Simulation summary

| Formula | System | Method | Shortest C_ads–Zr_surf bond distance [Å] | Shortest O_ads–Zr_surf bond distance [Å] | Shortest C_ads–O_surf bond distance [Å] | Largest Δd(C-O) on adsorption [Å] |
|---|---|---|---|---|---|---|
| CO2 adsorbed on the clean m-ZrO2(-111) surface | molecular adsorbate, areal density 0.75 nm⁻² | r²SCAN+rVV10 | 2.54 | 2.22 | 1.33 | 0.109 |